First-principles data

rev-vdW-DF2 gives N2O adsorbed on Mo(110) precovered with 1.1 PhMe per nm² (in-plane cell area 1.75 nm²) (remark: this method missed its lab check on clean surfaces; an adsorbed state may be short-lived; it may split as it lands) a ΔE_ads (negative for stable adsorption) of -2.40 eV.
HSE06-D3//r2SCAN+rVV10 predicts that MoO2Cl2 adsorbed on fluorinated MgO(111), with 13.1 bridging F per nm² (coverage 1.09 per nm², intact) (remark: not checked against measurements) has a binding energy to the surface (negative if bound) of -0.62 eV.